Q: What does PBEsol ΔSCF on r²SCAN+rVV10 geometries give for a surface Ta atom (bonded to 10 Ta, and to C and O of the adsorbate; 0.1 Å above the adsorbate-free surface's top heavy atom) beside intact adsorbed HCOOH on bare Ta(110) slab (adsorbate coverage of 0.81 per nm²)?
A: The Ta 4f7/2 BE (vs. EF, one-point calibration to experiment) is 22.13 eV and the ΔBE(Ta 4f7/2) vs. the substrate peak is 0.56 eV.

Task: estimate the r²SCAN ΔSCF on r²SCAN+rVV10 geometries result for a surface Ta atom (bonded to 5 N, and to O of the adsorbate; 0.4 Å below the adsorbate-free surface's top heavy atom) beside intact adsorbed acetone on distorted form of the adsorbate-free c-TaN(100) surface (adsorbate coverage of 0.65 per nm²) (remark: its lab check passed, but had no case like this; the thin slab distorts; the surface is metastable, as it has a lower form; the slab is probably too thin, so it may be 0.4 eV off; its calibration, in a metal, may not carry over).
Answer: Ta 4f7/2 BE (vs. EF, one-point calibration to experiment) 24.22 eV